We ran DFT-PBEsol on wurtzite InN in P63mc and found that its unit-cell edge length a is 3.537 Å, its unit-cell parameter c is 5.714 Å, its theoretical density is 6.911 g/cc, its average nearest-neighbor distance is 2.156 Å and its average distance from In to its 4 nearest neighbors is 2.158 Å. Experimentally, InN (P63mc) has a = 3.533, c = 5.692 Å and a density of 6.81 g/cm³ (298 K).